According to r²SCAN, Ag$_4$TeO$_5$ (C2/c) has a calculated direct band gap of 0.24 eV.